Cd3HgZn2Te3Se3 (Cm)
functional: PET-OMat-S (machine-learned potential)
bulk modulus K: 41 GPa

CsAgTe (P6_3/mmc)
functional: PBEsol
bulk modulus K: 27 GPa

SrLaPS (R3m)
functional: SevenNet-0 (machine-learned potential)
bulk modulus K: 56 GPa

K2HSI (P2_1/m)
functional: PBEsol
bulk modulus K: 13 GPa

CuZnHgBS4 (I-4)
functional: SevenNet-l3i5 (machine-learned potential)
bulk modulus K: 72 GPa

Zn2Ni3In (R-3m)
functional: PBEsol
bulk modulus K: 124 GPa

CdNiOS (P4/nmm)
functional: r2SCAN
bulk modulus K: 78 GPa

CaCdPH (R-3m)
functional: rev-vdW-DF2
bulk modulus K: 51 GPa

BaLa2SnO6 (R3)
functional: PBEsol
bulk modulus K: 101 GPa

Y3Mg2Al (P4/mmm)
functional: PBEsol
bulk modulus K: 51 GPa

LiBa2TiO6 (Fm-3m)
functional: MACE-MPA-0 (machine-learned potential)
bulk modulus K: 73 GPa

Na2PbGeTeSe3 (Cm)
functional: PBEsol
bulk modulus K: 28 GPa

Co2PtNi (I4/mmm)
functional: PBEsol
bulk modulus K: 243 GPa

InNbO4 (P2/c)
functional: PET-OMAD-S (machine-learned potential)
bulk modulus K: 168 GPa
observed: bulk modulus = 179 GPa (wolframite)

Y2Ga2AlN5 (R-3m)
functional: PBEsol
bulk modulus K: 196 GPa

BaCaZn2Ge2 (P-3m1)
functional: PBEsol
bulk modulus K: 49 GPa

MgSiAs2 (Pna2_1)
functional: PET-MAD-S 1.6 (machine-learned potential)
bulk modulus K: 61 GPa

NaCa2TaO5 (Immm)
functional: HSE06
bulk modulus K: 119 GPa

CdZn3S3Se (R3m)
functional: PET-OMat-S+D3(BJ) (machine-learned potential)
bulk modulus K: 68 GPa

Ba2Al4Si3Ge (P-4m2)
functional: PBEsol
bulk modulus K: 63 GPa

Ga4BAs4Sb (R3m)
functional: SevenNet-0 (machine-learned potential)
bulk modulus K: 59 GPa

W3Fe5 (P4/mmm)
functional: MACE-MPA-0 (machine-learned potential)
bulk modulus K: 201 GPa

Ti2Ta3WC3 (P3m1)
functional: PET-OMAD-S (machine-learned potential)
bulk modulus K: 209 GPa

RuWO5 (Amm2)
functional: PBEsol
bulk modulus K: 219 GPa